Calculated properties

amorphous Sb27Ga9Ge5Te59
functional: r²SCAN with HSE06's shift
remark: a learned potential made the glass; this method failed a lab check: Tauc gap, between like materials
theoretical optical gap E_opt from Tauc extrapolation: 0.744 eV

amorphous hafnium aluminum oxynitride (Al/(Hf+Al) = 0.16, N/(N+O) = 0.42)
functional: r²SCAN with HSE06's shift
remark: a learned potential made the glass
theoretical optical gap E_opt from Tauc extrapolation: 3.444 eV
real part of the refractive index at 633 nm: 2.329

a-Bi₀.₆₁Al₀.₁₅Ti₀.₁₃Ge₀.₁₁O₁.₆₂
functional: r²SCAN with HSE06's shift
remark: a learned potential made the glass
theoretical optical gap E_opt from Tauc extrapolation: 3.527 eV
real part of the refractive index at 633 nm: 2.253

amorphous Sn69W16Zn15 oxide
functional: r²SCAN with HSE06's shift
remark: a learned potential made the glass
theoretical optical gap E_opt from Tauc extrapolation: 3.150 eV
real part of the refractive index at 633 nm: 2.035

a-Hf₀.₇₃Sr₀.₁₈La₀.₀₉O₁.₇₈
functional: r²SCAN with HSE06's shift
remark: a learned potential made the glass
theoretical optical gap E_opt from Tauc extrapolation: 5.604 eV
real part of the refractive index at 633 nm: 2.008

amorphous Ta50La35Hf15 oxide
functional: r²SCAN with HSE06's shift
remark: a learned potential made the glass
theoretical optical gap E_opt from Tauc extrapolation: 4.975 eV
real part of the refractive index at 633 nm: 2.074

a-Hf₀.₈₂Nb₀.₁₈O₂.₀₉
functional: r²SCAN with HSE06's shift
remark: a learned potential made the glass
theoretical optical gap E_opt from Tauc extrapolation: 4.317 eV
real part of the refractive index at 633 nm: 2.121

amorphous Zr74Ta21La5 oxide
functional: r²SCAN with HSE06's shift
remark: a learned potential made the glass
theoretical optical gap E_opt from Tauc extrapolation: 4.875 eV
real part of the refractive index at 633 nm: 2.181